DFT results

formula; symmetry; functional; result
MgCd3F8; Immm; r²SCAN; mean nearest-neighbour (NN) distance of cadmium for a coordination number of 6 2.228 Å
Cd2GeSn3Se6; C2/m; r²SCAN; "mean nearest-neighbour (NN) distance of cadmium for a coordination number of 6 2.926 Å; mean nearest-neighbour (NN) distance of germanium for a coordination number of 6 2.917 Å"
CdPbSnS3; Pmn21; GGA-PBEsol; mean nearest-neighbour (NN) distance of cadmium for a coordination number of 6 2.770 Å